formula & symmetry & method & formation energy per atom [eV per atom] \\
\hline
lithium cobalt gallium oxide (Li$_3$Co$_2$GaO$_6$) & No. 12 & r²SCAN+U & -1.88 \\
In$_4$AsSe$_3$ & No. 139 & r²SCAN+rVV10 & -0.50 \\
Ba3CaGe3 & Cmcm & r2SCAN & -0.64 \\
bixbyite-type promethium(III) oxide & - & r²SCAN+rVV10 & -3.72 \\